{"formula": "NbTaHfC₃", "sg": "P3m1", "case": "+2.4% biaxial strain in the (11-20) plane", "xc": "PBEsol", "electrical resistivity at 300 K [μΩ-cm]": 24.3}
{"formula": "GaCuPtLa", "sg": "R3m", "xc": "PBEsol", "electrical resistivity at 300 K [μΩ-cm]": 30.1}
{"formula": "CuHf₂B₂", "sg": "Cmmm", "xc": "PBEsol", "electrical resistivity at 300 K [μΩ-cm]": 19.0}
{"formula": "In₃AuTi₄", "sg": "P4/mmm", "case": "on the lattice of Zr4AuIn3", "xc": "r2SCAN", "electrical resistivity at 300 K [μΩ-cm]": 59.5}
{"formula": "Zr5VC2N4", "sg": "P-6m2", "xc": "r2SCAN", "electrical resistivity at 300 K [μΩ-cm]": 42.5}
{"formula": "KIn4", "sg": "I4/mmm", "xc": "PBEsol", "electrical resistivity at 300 K [μΩ-cm]": 19.1}
{"formula": "MoP", "sg": "P-6m2", "case": "+1.5% shear strain between [0001] and [11-20]", "xc": "PBEsol", "electrical resistivity at 300 K [μΩ-cm]": 10.2}
{"formula": "Au₅Y", "sg": "P4/mmm", "xc": "PBEsol", "electrical resistivity at 300 K [μΩ-cm]": 12.7}